Calculated properties

| compound | symmetry | system | theory | remark | result |
|---|---|---|---|---|---|
| MgSc2Mn | P4/mmm, No. 123 | (110) facet, d_slab = 6.7 Å | HSE06 | doubtful: it includes the strain energy of another functional's geometry | surface energy γ 0.87 J/m² |
| L12 Fe3Pt | Pm-3m | Ru substituting for Fe, 1 in 24 | PBEsol | - | cell length a 3.673 angstrom; average nearest-neighbor distance at the 12-coordinate dopant site 2.595 angstrom; relative variation of the volume per atom 0.022 % |
| RhIr2Te6 | C2/m | (100) surface, 10.0 Å film | LDA | - | surface energy γ 0.87 J/m² |
| TaNb2Mo3 | Pmma, No. 51 | neutral Ta antisite on the Mo site (site 2 of 3), supercell size: 24 atoms | optB88-vdW | - | N(E) within ~0.4 eV of EF 0.779 states/eV per atom |